Simulation summary

formula	case	method	remark	q_Bader(F) with the core hole (hole charge included) [e]	screening electrons gained by the adsorbate with the core hole (Bader count, which overstates charge transfer)
hexagonal La2O3 with a bare (0001) surface	F atom (in C4F3; bonded to C; F-C 1.33 Å) of reacted hexafluorobutadiene (split into 3 × F (on La) and C4F3 (on La and O)), surface concentration Γ = 0.83 nm⁻²	r2SCAN on r2SCAN+rVV10 geometries	other products may be lower; a little less sure, as it converged slowly	0.06	0.30